Calculated properties

With r2SCAN+rVV10, we obtain for CO2 adsorption on NH2- and H-covered Si(100)-2×1, one NH2 and one H per dimer, all NH2 on the same side of the row (coverage 0.85 per nm², intact) (remark: at best metastable, as a reacted form is lower in r2SCAN+rVV10) a shortest hydrogen bond (N-H···O, from the surface's H to the acceptor) of 2.29 Å and a largest change in C-O bond length on adsorption of 0.003 Å.

Calculations on HCOOH adsorbed on Ge(100)-(2×1), with one Cl on each dimer atom (coverage 0.78 per nm², intact) with r2SCAN+rVV10 yield a shortest hydrogen bond (O-H···Cl, from the adsorbate's H to the acceptor) of 2.17 Å, a largest change in C-O bond length on adsorption of -0.032 Å, a largest change in O-H bond length on adsorption of 0.012 Å and a largest change in C-H bond length on adsorption of -0.004 Å.

Calculations on HBr on F/H-terminated GaN(10-10) (one F atop every surface Ga, one H atop every surface N) (coverage 1.01 per nm², intact) with r2SCAN+rVV10 yield a shortest hydrogen bond (N-H···Br, from the surface's H to the acceptor) of 2.71 Å and a largest change in Br-H bond length on adsorption of 0.012 Å.

With r2SCAN+rVV10, we obtain for acetic acid adsorbed on β-Si3N4(0001) with 6.0 Cl and 6.0 NH per nm² (coverage 0.67 per nm², intact) a shortest hydrogen bond (O-H···Cl, from the adsorbate's H to the acceptor) of 2.51 Å, a largest change in C-H bond length on adsorption of -0.006 Å, a largest change in C-O bond length on adsorption of -0.006 Å and a largest change in O-H bond length on adsorption of 0.003 Å.